trigonal Sc3PdZn2 (space group P-3m1) by r2SCAN → abs(CQ) for Zn 0.279 MHz, highest pure quadrupole resonance frequency of zinc 0.084 MHz
tetragonal ScPdPtAu (space group I-4m2) by r2SCAN → abs(CQ) for Pd 139 MHz, highest pure quadrupole resonance frequency of palladium 41.8 MHz
trigonal ScZrCSe (space group P-3m1) by r2SCAN → abs(CQ) for Zr 3.41 MHz, highest pure quadrupole resonance frequency of zirconium 1.02 MHz, Se-site Vzz 6.26 ×10²¹ V/m², Se-site field-gradient asymmetry parameter 0.00
orthorhombic Mg2CuAu8 (space group Immm) by r2SCAN → abs(CQ) for Cu 5.32 MHz, highest pure quadrupole resonance frequency of copper 2.66 MHz
NASICON-type NaHf2(AsO4)3 by r2SCAN → abs(CQ) for Hf 164 MHz, highest pure quadrupole resonance frequency of hafnium 35.2 MHz, As-site Vzz 1.87 ×10²¹ V/m², As-site field-gradient asymmetry parameter 0.06, abs(CQ) for As 14.1 MHz, highest pure quadrupole resonance frequency of arsenic 7.03 MHz
tetragonal Rb2OsO2Cl4 (space group I4/mmm) by r²SCAN+rVV10 → abs(CQ) for O 5.64 MHz, highest pure quadrupole resonance frequency of oxygen 1.69 MHz, Cl-site Vzz 20.4 ×10²¹ V/m², Cl-site field-gradient asymmetry parameter 0.07, abs(CQ) for Cl 40.3 MHz, highest pure quadrupole resonance frequency of chlorine 20.2 MHz
cubic Sc3ZrN3 (space group I-43m) by r2SCAN → abs(CQ) for Zr 19.3 MHz, highest pure quadrupole resonance frequency of zirconium 5.79 MHz, N-site Vzz -0.93 ×10²¹ V/m², N-site field-gradient asymmetry parameter 0.23, abs(CQ) for N 0.458 MHz, highest pure quadrupole resonance frequency of nitrogen 0.370 MHz
tetragonal Sc2RuZn4 (space group P4/nmm) by r2SCAN → abs(CQ) for Zn 12.7 MHz, highest pure quadrupole resonance frequency of zinc 3.53 MHz
Ca3Pd9B2As (space group P-3m1) by r2SCAN → abs(CQ) for As 32.2 MHz, highest pure quadrupole resonance frequency of arsenic 16.1 MHz
orthorhombic Mg2MnRuAs2 (space group Ibam) by r2SCAN → abs(CQ) for Mn 24.4 MHz, highest pure quadrupole resonance frequency of manganese 6.68 MHz, Ru-site Vzz 2.79 ×10²¹ V/m², Ru-site field-gradient asymmetry parameter 0.17, abs(CQ) for Ru 31.0 MHz, highest pure quadrupole resonance frequency of ruthenium 9.25 MHz
tetragonal Sc2NiPt (space group P4/mmm) by r2SCAN → abs(CQ) for Ni 0.470 MHz, highest pure quadrupole resonance frequency of nickel 0.235 MHz
monoclinic Cs2Mg2Te2Se (space group C2/m) by r²SCAN+rVV10 → abs(CQ) for Mg 4.29 MHz, highest pure quadrupole resonance frequency of magnesium 1.25 MHz, Te-site Vzz -9.04 ×10²¹ V/m², Te-site field-gradient asymmetry parameter 0.43, Se-site Vzz 12.4 ×10²¹ V/m², Se-site field-gradient asymmetry parameter 0.33
orthorhombic ScRuPtAl (space group Pmmm) by r2SCAN → abs(CQ) for Ru 61.0 MHz, highest pure quadrupole resonance frequency of ruthenium 16.5 MHz, Al-site Vzz -1.44 ×10²¹ V/m², Al-site field-gradient asymmetry parameter 0.48, abs(CQ) for Al 5.10 MHz, highest pure quadrupole resonance frequency of aluminum 1.47 MHz
orthorhombic Rh4GaSb (space group Cmcm) by r2SCAN → abs(CQ) for Sb 256 MHz, highest pure quadrupole resonance frequency of antimony 75.7 MHz
monoclinic Ti2Nb2In (space group C2/m) by r2SCAN → abs(CQ) for Nb 50.6 MHz, highest pure quadrupole resonance frequency of niobium 8.37 MHz, In-site Vzz 10.9 ×10²¹ V/m², In-site field-gradient asymmetry parameter 0.36, abs(CQ) for In 203 MHz, highest pure quadrupole resonance frequency of indium 33.5 MHz
monoclinic La2Ni3Zn2 (space group C2/m) by r2SCAN → abs(CQ) for Zn 30.5 MHz, highest pure quadrupole resonance frequency of zinc 8.54 MHz
Hf2Co3Al (space group P63/mmc) by r2SCAN → abs(CQ) for Co 28.2 MHz, highest pure quadrupole resonance frequency of cobalt 5.92 MHz, Al-site Vzz -1.55 ×10²¹ V/m², Al-site field-gradient asymmetry parameter 0.03, abs(CQ) for Al 5.49 MHz, highest pure quadrupole resonance frequency of aluminum 1.65 MHz
CsPO2N2H4 (space group P43212) by r2SCAN → abs(CQ) for N 3.70 MHz, highest pure quadrupole resonance frequency of nitrogen 2.89 MHz
triclinic C10H15N3OS (space group P-1) by r²SCAN+rVV10 → abs(CQ) for S 37.1 MHz, highest pure quadrupole resonance frequency of sulfur 20.3 MHz
rhombohedral UHIBr (space group R3m) by r²SCAN+rVV10 → abs(CQ) for I 153 MHz, highest pure quadrupole resonance frequency of iodine 45.9 MHz, Br-site Vzz 2.34 ×10²¹ V/m², Br-site field-gradient asymmetry parameter 0.08, abs(CQ) for Br 17.5 MHz, highest pure quadrupole resonance frequency of bromine 8.74 MHz
tetragonal BaCoGe (space group P4/nmm) by r²SCAN+rVV10 → abs(CQ) for Co 12.5 MHz, highest pure quadrupole resonance frequency of cobalt 2.60 MHz, Ge-site Vzz 4.52 ×10²¹ V/m², Ge-site field-gradient asymmetry parameter 0.32, abs(CQ) for Ge 21.4 MHz, highest pure quadrupole resonance frequency of germanium 3.54 MHz
Sc3Hf4TiN8 (space group R-3m) by r2SCAN → abs(CQ) for Ti 2.40 MHz, highest pure quadrupole resonance frequency of titanium 0.515 MHz
trigonal LaTiTeO6 (space group P312) by r2SCAN → abs(CQ) for Ti 5.95 MHz, highest pure quadrupole resonance frequency of titanium 1.28 MHz, Te-site Vzz 1.17 ×10²¹ V/m², Te-site field-gradient asymmetry parameter 0.00, O-site Vzz 8.24 ×10²¹ V/m², O-site field-gradient asymmetry parameter 0.25
trigonal La3Mg2Ga (space group P-3m1) by r2SCAN → abs(CQ) for Ga 0.635 MHz, highest pure quadrupole resonance frequency of gallium 0.317 MHz
Sc2Al (space group I4/mmm) by r2SCAN → abs(CQ) for Al 7.33 MHz, highest pure quadrupole resonance frequency of aluminum 2.20 MHz
ScPd6Sb2 (space group C2/m) by r2SCAN → abs(CQ) for Sb 75.6 MHz, highest pure quadrupole resonance frequency of antimony 20.0 MHz
tetragonal Ti4CuZn3 (space group P4/mmm) by r2SCAN → abs(CQ) for Cu 18.0 MHz, highest pure quadrupole resonance frequency of copper 9.02 MHz
triclinic C7H12ClCuN5O6 (space group P-1) by r²SCAN+rVV10 → abs(CQ) for Cl 20.0 MHz, highest pure quadrupole resonance frequency of chlorine 10.1 MHz
tetragonal MgGa2SnN4 (space group I-42m) by r2SCAN → abs(CQ) for Ga 7.78 MHz, highest pure quadrupole resonance frequency of gallium 3.89 MHz, Sn-site Vzz -4.92 ×10²¹ V/m², Sn-site field-gradient asymmetry parameter 0.00, N-site Vzz -4.45 ×10²¹ V/m², N-site field-gradient asymmetry parameter 0.30
CsLiCd2Br6 (space group C2/c) by r²SCAN+rVV10 → abs(CQ) for Li 0.085 MHz, highest pure quadrupole resonance frequency of lithium 0.043 MHz, Cd-site Vzz -6.54 ×10²¹ V/m², Cd-site field-gradient asymmetry parameter 0.30
monoclinic Ba2LaZrO6 (space group C2/m) by r2SCAN → abs(CQ) for La 16.5 MHz, highest pure quadrupole resonance frequency of lanthanum 3.47 MHz, Zr-site Vzz -1.62 ×10²¹ V/m², Zr-site field-gradient asymmetry parameter 0.50, abs(CQ) for Zr 6.90 MHz, highest pure quadrupole resonance frequency of zirconium 1.98 MHz
V6MnRu (space group Amm2) by r2SCAN → abs(CQ) for Ru 24.8 MHz, highest pure quadrupole resonance frequency of ruthenium 7.38 MHz